When Ta3Nb4In (space group P4/mmm, #123) is calculated with r2SCAN, the bulk modulus B0 is 176 GPa.
We ran r2SCAN+U on TlHgUBr6 (space group P-31c) and found that its effective mass of holes in the a–b plane is 5.2 m_0 and its c-axis hole effective mass is 2.6 m_0.
We ran r2SCAN on CaCu3O4 (space group Pm-3n) and found that its VB1–VB2 splitting in the spin channel of the VBM is 0.09 eV.
We ran r2SCAN on Ni3GaAl2 (space group P4/mmm, #123) and found that its per-atom electron population of the occupied Al(3p) states is 2.4 and its band center ε_3p − EF of occupied Al states is -4.62 eV.
We ran r2SCAN+rVV10 on C10H11Cl4CuN3 (space group P-1) and found that its per-atom electron population of the occupied Cu(3d) states is 9.3, its copper 3d band centre (filled states only, valence band top at zero) is -1.93 eV, its per-atom electron population of the occupied C(2p) states is 2.6, its carbon 2p band centre (filled states only, valence band top at zero) is -5.31 eV, its per-atom electron population of the occupied N(2p) states is 3.3 and its nitrogen 2p band centre (filled states only, valence band top at zero) is -6.65 eV.
When LiCeI4 (space group P2/m, #10) is calculated with r2SCAN+rVV10, the nearest-neighbour bond length d(Li–I) is 3.03 Å and the nearest-neighbour bond length d(Ce–I) is 3.08 Å.
When K2MgCrF6 (space group I4/mmm, #139) is calculated with r2SCAN+U, the heat of formation is -3.23 eV atom⁻¹.
When Ti4Fe3Pt (space group P4/mmm, #123) is calculated with r2SCAN, the interband imaginary permittivity ε″ at 3 eV is 19 and the interband imaginary permittivity ε″ at 5 eV is 9.9.
We ran r2SCAN+U on Sr4Fe3InO12 (space group Im-3m) and found that its absorption cross section per particle volume (C_abs/V) for a small sphere immersed in water, 400 to 700 nm is 15 μm²/μm³ and its absorption cross section per particle volume (C_abs/V) for a small sphere immersed in water, 700 to 1350 nm is 14 μm²/μm³.
We ran r2SCAN on Mg3GaAl (space group Immm, #71) and found that its real part ε1 of the complex permittivity for 633 nm light is -24 and its imaginary part of the relative permittivity at 633 nm is 33.
When Y6BiP2S3 (space group C2/m, #12) is calculated with r2SCAN, the absorption cross section per particle volume (C_abs/V) for a small sphere immersed in water, 400 to 700 nm is 13 μm²/μm³ and the absorption cross section per particle volume (C_abs/V) for a small sphere immersed in water, 700 to 1350 nm is 21 μm²/μm³.
We ran r2SCAN on La2Rh2Zn3 (space group C2/m, #12) and found that its R(450 nm) is 50 %, its R(550 nm) is 52 %, its R(633 nm) is 52 % and its R(650 nm) is 52 %.
When double perovskite Sr2CrOsO6 (space group R-3, #148) is calculated with r2SCAN+U, the Nv at 300 K is 2.2e+20 cm⁻³, the VB1–VB2 splitting in the spin channel of the VBM is 0.01 eV and the energy spacing ΔE between the α- and β-spin valence-band tops is 0.74 eV.
When Ta4GeC2Sb (space group P-6m2, #187) is calculated with r2SCAN, the interband imaginary permittivity ε″ at 0.5 eV is 34, the interband imaginary permittivity ε″ at 0.75 eV is 32, the interband imaginary permittivity ε″ at 1 eV is 34, the interband imaginary permittivity ε″ at 1.25 eV is 28, the interband imaginary permittivity ε″ at 1.5 eV is 32 and the interband imaginary permittivity ε″ at 2 eV is 21.
We ran r2SCAN+rVV10 on K2HgZn2Se4 (space group C2/m, #12) and found that its n-type DOS effective mass is 2.3 m_0, its electron effective density of states (Nc) at 300 K is 8.6e+19 cm⁻³, its CB1–CB2 separation is 1.09 eV, its hole effective mass mh* is 0.76 m_0, its hole density-of-states effective mass is 2.2 m_0 and its Nv at 300 K is 8.4e+19 cm⁻³.
We ran r2SCAN+rVV10 on Hg3HfO2F6 (space group R-3m, #166) and found that its per-atom electron population of the occupied Hg(5d) states is 9.8, its mercury 5d band centre (filled states only, valence band top at zero) is -4.90 eV, its per-atom electron population of the occupied Hf(5d) states is 1.5, its hafnium 5d band centre (filled states only, valence band top at zero) is -5.25 eV, its per-atom electron population of the occupied O(2p) states is 5.1 and its oxygen 2p band centre (filled states only, valence band top at zero) is -2.31 eV.